First-principles data

PdCaSi (space group No. 14) / r²SCAN+rVV10 / field gradient Vzz at Ca 1.26 10²¹ V/m² / asymmetry η of the gradient at Ca 0.99 / frequency of ⁴³Ca's highest NQR line 0.24 MHz / quadrupole coupling of ⁴³Ca 1.24 MHz